Computed values

[DD-PBE0 on HSE06 geometries] w-AlN, calcium atom occupying an aluminum lattice site neighboring an yttrium atom occupying an aluminum lattice site, charge +1, spin 1, about Cs symmetry, nucleus: N with 4 Al at 1.86 to 1.90 Å, 2.79 Å from the atom with the most spin, mean of 2 alike: isotropic hyperfine parameter A_iso of ¹⁴N = 1.85 MHz, dipolar hyperfine coupling T of ¹⁴N (A∥ = A_iso + 2T) = 1.66 MHz, net unpaired spin inside the atomic Voronoi polyhedron = 0.058 electrons